Computed values

ZrFe4Au (F-43m, no. 216), ε_biax = -1.5% in the (001) plane
functional: EAM (force field)
remark: without LO-TO splitting
top zone-centre optical mode: 429 cm-1